* SiGe (F$\bar{4}$3m, no. 216), Ge knock-on, struck atom bonded to 4 Si, 18.8 eV transferred, single event, 144 atoms per cell, 0 K, initial momentum along [0.17 -1 0.01], 48° off the direction to a bonded atom, Si lying 4.3 Å downrange at a lateral offset of 1.6 Å: r2SCAN molecular dynamics kinetic energy of the primary knock-on atom at 58.5 fs 5.51 eV, kinetic energy of the primary knock-on atom at 89.19 fs 0.25 eV, kinetic energy of the primary knock-on atom at 132.49 fs 0.15 eV, kinetic energy of the primary knock-on atom at 196.61 fs 0.21 eV, kinetic energy of the primary knock-on atom at 299.43 fs 1.64 eV, kinetic energy of the primary knock-on atom at 445.98 fs 0.16 eV
* Si$_{3}$N$_{4}$, N knock-on, β-Si$_{3}$N$_{4}$ type, PKA site: off 3-fold axes, CN = 3 (Si), cell: 182 atoms, 0 K, PKA direction: [0.1 -0.05 -0.05 1], angle to a PKA→neighbor bond vector = 38°, impact parameter b = 1.1 Å for Si at 1.4 Å along the recoil direction, E$_{PKA}$ = 20.6 eV, one trajectory: r2SCAN molecular dynamics kinetic energy of the primary knock-on atom at 292.77 fs 0.08 eV
* SiC (F$\bar{4}$3m, no. 216), C knock-on, E$_{PKA}$ = 24.8 eV, one run, T = 0 K, 184 atoms, CN = 4 (Si), initial velocity ≈3° off [110] and 33° off the PKA→bonded neighbor vector, impact parameter b = 0.2 Å to C 3.1 Å ahead: r2SCAN molecular dynamics kinetic energy of the primary knock-on atom at 23.71 fs 3.39 eV, kinetic energy of the primary knock-on atom at 35.97 fs 2.49 eV, kinetic energy of the primary knock-on atom at 54.97 fs 0.94 eV, kinetic energy of the primary knock-on atom at 81.02 fs 0.96 eV, kinetic energy of the primary knock-on atom at 121.04 fs 1.18 eV, kinetic energy of the primary knock-on atom at 181.61 fs 1.00 eV
* Si (Fd$\bar{3}$m, no. 227), Si knock-on, PKA bonded to 4 Si, 144-atom supercell, T = 0 K, recoil about 3° off [210] and 38° from the direction to a bonded neighbor, impact parameter 1.4 Å with the Si atom 3.6 Å ahead, single trajectory at a PKA energy of 17.2 eV: r2SCAN molecular dynamics kinetic energy of the primary knock-on atom at 4.18 fs 15.77 eV, kinetic energy of the primary knock-on atom at 5.26 fs 14.97 eV, kinetic energy of the primary knock-on atom at 7.51 fs 12.97 eV, kinetic energy of the primary knock-on atom at 11.25 fs 10.05 eV, kinetic energy of the primary knock-on atom at 16.88 fs 8.57 eV, kinetic energy of the primary knock-on atom at 24.44 fs 7.13 eV
* MgO (Fm$\bar{3}$m, no. 225), O knock-on, PKA bonded to 6 Mg, 184-atom supercell, T = 0 K, recoil about 3° off [100] and 3° from the direction to a bonded neighbor, impact parameter 0.1 Å with the Mg atom 2.1 Å ahead, single trajectory at a PKA energy of 106 eV: r2SCAN molecular dynamics kinetic energy of the primary knock-on atom at 27.57 fs 9.28 eV, kinetic energy of the primary knock-on atom at 42.14 fs 2.86 eV, kinetic energy of the primary knock-on atom at 62.02 fs 2.08 eV, kinetic energy of the primary knock-on atom at 93.27 fs 0.20 eV, kinetic energy of the primary knock-on atom at 138.42 fs 0.15 eV, kinetic energy of the primary knock-on atom at 209.94 fs 0.99 eV